DFT results

With r²SCAN, we obtain for the calcium silver sulfide Ca$_{26}$AgS$_{27}$ in No. 139 an E$_f$ of -2.4 eV atom⁻¹.

With r²SCAN, we obtain for the plutonium cobalt antimonide PuCoSb$_2$ in No. 129 an E$_f$ of -0.5 eV atom⁻¹.

With r²SCAN, we obtain for the Li-Mg compound LiMg$_3$ in No. 194 an E$_f$ of 0.0 eV atom⁻¹.

Calculations on LiNi3O6 in C2/m with r²SCAN+U yield an E$_f$ of -1.0 eV atom⁻¹.

With PBE, we obtain for C15 Laves phase Rh$_2$Ce an E$_f$ of -0.7 eV atom⁻¹.

Calculations on the barium lead titanium oxide Ba$_2$Pb$_2$Ti$_3$O$_{10}$ in No. 42 with r²SCAN+rVV10 yield an E$_f$ of -2.9 eV atom⁻¹.

With r²SCAN, we obtain for the calcium platinum aluminum silicide CaPtAl$_4$Si$_2$ in No. 166 an E$_f$ of -0.6 eV atom⁻¹.

With r²SCAN, we obtain for the sodium tin sulfide Na$_2$SnS$_3$ in No. 15 an E$_f$ of -1.0 eV atom⁻¹.

With r²SCAN+rVV10, we obtain for indium sulfide iodide (InSI) in No. 14 an E$_f$ of -0.7 eV atom⁻¹.

Calculations on scandium oxyiodide (ScOI) in No. 166 with HSE06+D3 yield an E$_f$ of -2.7 eV atom⁻¹.

Calculations on β-manganese dioxide in No. 136 with r²SCAN+U yield an E$_f$ of -1.8 eV atom⁻¹. When it is measured, the formation enthalpy is -520 kJ/mol (pyrolusite, 298 K).

Calculations on Al$_4$GaGe$_3$Te$_4$ in No. 31 with r²SCAN+rVV10 yield an E$_f$ of -0.3 eV atom⁻¹.

With r²SCAN+rVV10, we obtain for Ga3AlSe4 in P3m1 an E$_f$ of -0.7 eV atom⁻¹.

With r²SCAN, we obtain for the lutetium scandium vanadium oxide Lu$_3$ScV$_4$O$_{16}$ in No. 115 an E$_f$ of -3.2 eV atom⁻¹.

Calculations on the lithium lead fluoride LiPb$_2$F$_5$ in No. 36 with r²SCAN+rVV10 yield an E$_f$ of -2.7 eV atom⁻¹.

Calculations on the strontium tin selenide Sr$_3$Sn$_4$Se$_7$ in No. 14 with r²SCAN+rVV10 yield an E$_f$ of -1.3 eV atom⁻¹.